* Fe4ULiSb4 (Cmmm): DFT-PBEsol net spin moment 1.16 μB per atom
* Ca2LiAuIn4 (Amm2): PET-OMat-S (machine-learned potential) bulk modulus B 42 GPa
* C7H4BrNS (P2_1): rVV10 (remark: without LO-TO splitting) top zone-centre optical mode 3169 1/cm
* Ti2Sb2TeSe (Imm2), at 1 GPa: DFT-r2SCAN longest Te bond length in the first coordination shell 2.970 Å, volume strain εV -1.233 %
* Ta3SiC (Cmcm): DFT-PBEsol N(E) within ~0.2 eV of EF 0.415 states/eV per atom, modulus of rigidity (Hill average) 133.0 GPa, Young's modulus E in the Hill approximation 340.0 GPa, Poisson's ratio from the Hill-averaged bulk and shear moduli 0.278, polycrystalline longitudinal sound velocity 5.591 km/s, transverse acoustic velocity vT in polycrystalline form 3.100 km/s
* HfZnY2O6 (C2/m): DFT-r2SCAN hole conductivity effective mass (directional harmonic mean) 0.856 m₀
* Ca2Ge3O8 (C2/m): DD-RSH-CAM computed band-gap energy 6.87 eV
* FeGe2 (iron digermanide) (I4/mcm), -0.75% uniaxial strain along [001]: DFT-r2SCAN net spin moment 0.56 μB per atom
* α-molybdenum(VI) oxide (Pnma): DFT (LDA) effective mass of electrons 0.90 m₀
* Sc3S4 (C2/m), -2.25% biaxial strain in the (010) plane: PET-OMat-S (machine-learned potential) atomic volume 19.6 Å³ per atom
* HfAg2Rb2Se4 (C222): MACE-MPA-0 (machine-learned potential) (remark: without LO-TO splitting) top zone-centre optical mode 216 1/cm
* AlCoRuV (P4mm), on the lattice of VRuCoGa: DFT-HSE06 N(E) within ~0.2 eV of EF 0.186 states/eV per atom, spin polarisation near the Fermi level 74.19 %, largest on-site spin moment 1.464 Bohr magnetons
* InPbAsSe (R3m), on the lattice of CdInAsSe: LAK N(E) within ~0.2 eV of EF 0.099 states/eV per atom
* FeIr8 (I4/mmm): PET-OMat-S (machine-learned potential) second-order elastic constant C44 246.3 GPa, Poisson's ratio from the Hill-averaged bulk and shear moduli 0.185, polycrystalline longitudinal sound velocity 5.056 km/s, transverse acoustic velocity vT in polycrystalline form 3.145 km/s, Debye temperature (elastic) 426.9 K
* NiMn3Hf2 (R-3m): PET-OMat-S (machine-learned potential) E_form -0.33 eV/atom
* C6H20Cl2N2O10 (C2/c): rVV10 effective mass of electrons 1.17 m₀
* CaRb2Se2O8 (R-3m), -0.75% biaxial strain in the (0001) plane: PET-OMat-S (machine-learned potential) atomic volume 16.4 Å³ per atom
* RhPdSc2 (P4/mmm): mTASK N(E) within ~0.4 eV of EF 0.365 states/eV per atom
* C10H12N2O4 (P-1): r2SCAN+D3(BJ) hole conductivity effective mass (directional harmonic mean) 1.892 m₀
* MnFe2Ge3 (Cmmm): PBEsol+SOC net spin moment 0.81 μB per atom
* EuHCl (europium hydride chloride) (P4/nmm), +0.5% uniaxial strain along [110]: DFT-HSE06 net spin moment 2.33 μB per atom
* Sn2FeBa3O9 (P-3m1), +1.6% uniaxial strain along [11-20], other dimensions held: PET-OMat-S (machine-learned potential) energy relative to the unstrained structure 2.387 meV/atom, σ (uniaxial, tension positive) 3.298 GPa
* AgCo3Ru (R3m): PBEsol+DMFT highest long-lived on-site d-electron moment in the paramagnetic (PM) phase 1.052 Bohr magnetons, largest instantaneous d-electron local moment 1.691 Bohr magnetons, quasiparticle mass enhancement factor m*/mb 2.394
* tetragonal perovskite strontium stannate, +3% biaxial strain in the (001) plane, other dimensions held: DFT-r2SCAN (remark: doubtful) hole conductivity effective mass (directional harmonic mean) 1.724 m₀
* AlInAu6 (P4/mmm): MACE-MPA-0 (machine-learned potential) bulk modulus B 113 GPa
* Cu4CaSb12 (Im-3): DFT-PBEsol (remark: without LO-TO splitting) top zone-centre optical mode 182 1/cm
* GaInSbAs (Cm): DFT-r2SCAN atomic volume 28.7 Å³ per atom
* Kr (krypton) (Fm-3m): DFT (LDA) computed band-gap energy 6.78 eV [measured: Kr (solid, Fm-3m): band gap = 11.7 eV]
* VTi3C2P2 (P-6m2), P-6m2 order with 20% unlike pairs: PET-OMat-S (machine-learned potential) bulk modulus B 188 GPa
* C10H16N2O2 (P-1), at 0.5 GPa: evGW@r2SCAN computed band-gap energy 6.01 eV
* Al2Ta5C3 (R-3m), on the lattice of Ta5Ga2C3: DFT-r2SCAN mean nearest-neighbor separation 2.312 Å, average Al-site bond length (12 nearest neighbors) 2.960 Å
* Cu3Ag5 (P2/m): EAM (force field) modulus of rigidity (Hill average) 29.84 GPa, Young's modulus E in the Hill approximation 82.41 GPa, Poisson's ratio from the Hill-averaged bulk and shear moduli 0.381, polycrystalline longitudinal sound velocity 3.977 km/s, transverse acoustic velocity vT in polycrystalline form 1.744 km/s, Debye temperature (elastic) 235.4 K